First-principles data

Compound & Functional & Remark & Dissociation energy at 0 K [eV] \\
\hline
gas-phase dissociation Ni(MeCp)(allyl)⁺ (rearranged) → Ni(MeCp)⁺ + allyl & ωB97M-V//ωB97X-D3(BJ) & not checked against measurements; the double hybrid and the other functionals disagree; a ground state's spin is unsure & 3.02 \\
gas-phase dissociation AlCl3(C2H4)⁺ (in loosely held pieces) → AlCl3 + C2H4⁺ & ωB97M-V//ωB97X-D3(BJ) & not checked against measurements; DFT may falsely share the charge between the ion's pieces & 0.71 \\
gas-phase dissociation GeCl(NMe2)⁺ → GeCl + NMe2⁺ & ωB97M-V//ωB97X-D3(BJ) & not checked against measurements; a ground state's spin is unsure; the ion is taken intact, though it has a lower isomer & 3.77 \\
unimolecular dissociation pathway LaBr2(NH2)⁻ → NH2⁻ + LaBr2 in vacuum & ωB97M-V//ωB97X-D3(BJ) & not checked against measurements & 4.65 \\
breakup of the free negative ion MoBr(CO)4⁻ into Mo(CO)4 and Br⁻ fragments & ωB97M-V//ωB97X-D3(BJ) & not checked against measurements & 2.71 \\
the gas-phase dissociation Se(OH)(OMe)⁺ → Se(OH) + OCH3⁺ (rearranged) & ωB97M-V//ωB97X-D3(BJ) & not checked against measurements & 1.09 \\
Rh(NH2)⁺ formation from gaseous RhF(NH2)⁺ by neutral loss of F & ωB97M-V//ωB97X-D3(BJ) & not checked against measurements; a ground state's spin is unsure & 2.54 \\
the gas-phase dissociation SO2Br2⁺ → SOBr2⁺ + O & ωB97M-V//ωB97X-D3(BJ) & not checked against measurements & 3.16 \\